We ran MACE-MPA-0+D3(BJ) (machine-learned potential) on orthorhombic HfSnGe2O8 in Cmm2 (+2.25% biaxial strain in the (001) plane) and found that its elastic strain energy is 10.32 meV per atom and its half-trace of the in-plane stress tensor (compression negative) is 6.428 GPa.
When Pb2Sn2S2TeSe in Pmm2 (+1% biaxial strain in the (001) plane) is calculated with PET-MAD-S 1.6 (machine-learned potential), the elastic strain energy is 1.359 meV per atom and the half-trace of the in-plane stress tensor (compression negative) is 0.720 GPa.
When TiVP2 in Imm2 (+2.4% biaxial strain in the (010) plane) is calculated with SevenNet-0 (machine-learned potential), the elastic strain energy is 8.754 meV per atom and the half-trace of the in-plane stress tensor (compression negative) is 3.966 GPa.
We ran PET-OMat-S (machine-learned potential) on monoclinic Sn2Si4C3Ge3 in Cm (-1.2% biaxial strain in the (010) plane) and found that its elastic strain energy is 2.756 meV per atom and its half-trace of the in-plane stress tensor (compression negative) is -2.312 GPa.
We ran MACE-MPA-0 (machine-learned potential) on rhombohedral Zn2Cd2SeTe3 in R3m (-1.2% biaxial strain in the (0001) plane) and found that its elastic strain energy is 2.293 meV per atom and its half-trace of the in-plane stress tensor (compression negative) is -0.988 GPa.
When trigonal Al3SbAs2 in P3m1 (+6.75% shear strain between [11-20] and [1-100]) is calculated with DFT-PBE, the elastic strain energy is 13.88 meV per atom and the shear component of the stress tensor is 2.557 GPa.
When rhombohedral B2AsSb in R3m (-2% uniaxial strain along [0001]) is calculated with DFT-PBEsol, the elastic strain energy is 5.691 meV per atom and the uniaxial stress σ (positive in tension) is -5.733 GPa.
We ran DFT-PBEsol on orthorhombic TiCo2NiSi2 in Pmc21 (+3% uniaxial strain along [100], other dimensions held) (remark: doubtful) and found that its elastic strain energy is 8.725 meV per atom.
We ran DFT-PBE on orthorhombic LuSc2N3 in Immm (+1.6% uniaxial strain along [001]) and found that its elastic strain energy is 3.278 meV per atom and its uniaxial stress σ (positive in tension) is 5.477 GPa.
When rhombohedral HgZnSe2 in R3m (+2.4% biaxial strain in the (11-20) plane, other dimensions held) is calculated with PET-MAD-S 1.6 (machine-learned potential), the elastic strain energy is 11.23 meV per atom and the half-trace of the in-plane stress tensor (compression negative) is 2.708 GPa.
We ran DFT-PBEsol on tetragonal ZrHfO4 in P-4m2 (-2% biaxial strain in the (001) plane) and found that its elastic strain energy is 17.33 meV per atom and its half-trace of the in-plane stress tensor (compression negative) is -12.62 GPa.
We ran PBE+D3(BJ) on tetragonal LiCuBr2 in P-4m2 (-0.75% biaxial strain in the (001) plane) and found that its elastic strain energy is 0.203 meV per atom and its half-trace of the in-plane stress tensor (compression negative) is -0.198 GPa.